First-principles data

With rVV10, we obtain for C20H8Cl4N2 (P2_1/c) (under 1 GPa) a lowest q = 0 optical phonon frequency ν_opt (minus sign if imaginary) of 30.32 cm-1.